DFT results

bare Ru(0001) surface, (cyclopentadienyl)tris(dimethylamido)hafnium adsorbed on a full inhibitor layer of acetylacetone (enol) (bound by Hacac → C5H7O2* + ½ H2; 2.5 per nm²), less one molecule per cell,, lateral cell area: 1.57 nm²
functional: r2SCAN+rVV10
remark: not checked against measurements
energy change on adsorption of the intact molecule (negative if bound): -1.21 eV